| compound | space group | theory | remark | result |
|---|---|---|---|---|
| Ca8Bi3Sb3 | C2 | r²SCAN+rVV10 | - | states at the Fermi level per eV per atom of its element (Ca 3d) 0.29; states at the Fermi level per eV per atom of its element (Bi 6s) 0.005; states at the Fermi level per eV per atom of its element (Bi 6p) 1.34; states at the Fermi level per eV per atom of its element (Sb 5s) 0.006; states at the Fermi level per eV per atom of its element (Sb 5p) 0.87 |
| RuLa<sub>6</sub>Sb<sub>2</sub> | P-62m | r²SCAN+rVV10 | - | states at the Fermi level per eV per atom of its element (La 5d) 0.84; states at the Fermi level per eV per atom of its element (La 4f) 0.077; states at the Fermi level per eV per atom of its element (Ru 4d) 0.41; states at the Fermi level per eV per atom of its element (Sb 5s) 0.016; states at the Fermi level per eV per atom of its element (Sb 5p) 0.10 |
| Zn<sub>2</sub>Zr<sub>3</sub>La<sub>2</sub> | R3m | r2SCAN | - | mean Bader basin volume (La) 25.1 Å³; mean Bader basin volume (Zr) 24.6 Å³; mean Bader basin volume (Zn) 24.6 Å³ |
| In<sub>2</sub>Au<sub>2</sub>Ba | I4/mmm | r2SCAN | - | interband ε2 (0.5 eV) 31; interband ε2 (0.75 eV) 20; interband ε2 (1 eV) 18; interband ε2 (1.25 eV) 28; interband ε2 (1.5 eV) 30; interband ε2 (2 eV) 15 |
| Zn<sub>3</sub>ScLa<sub>2</sub> | P6<sub>3</sub>/mmc | r2SCAN | elastically unstable | elastic constant (C11) 54.2 GPa; elastic constant (C12) 60.5 GPa; elastic constant (C13) 40.2 GPa; elastic constant (C33) 110 GPa; elastic constant (C44) 26.0 GPa |
| IrRuMg<sub>4</sub>Ge<sub>2</sub> | P-6m2 | r2SCAN | - | interband ε2 (0.5 eV) 14; interband ε2 (0.75 eV) 13; interband ε2 (1 eV) 11; interband ε2 (1.25 eV) 21; interband ε2 (1.5 eV) 15; interband ε2 (2 eV) 13 |
| ZnCo<sub>7</sub> | Fm-3m | r2SCAN | - | interband ε2 (0.5 eV) 215; interband ε2 (0.75 eV) 63; interband ε2 (1 eV) 44; interband ε2 (1.25 eV) 26; interband ε2 (1.5 eV) 21; interband ε2 (2 eV) 16 |
| TiWP<sub>3</sub>O<sub>12</sub> | R3c | r²SCAN+U | - | mean electron mass 8.00 m_e |